DFT results

When trigonal MgCdZn4O6 [P3m1] is calculated with DFT-r2SCAN, the unit cell dimension a is 3.289 angstrom and the unit cell dimension c is 16.09 angstrom. We ran r2SCAN+SOC on a (0001)-oriented hexagonal Nb3S4 surface [P63/m] (8.4 Å film) (remark: doubtful: it includes the strain energy of another functional's geometry) and found that its γ_surf is 1.22 J m⁻².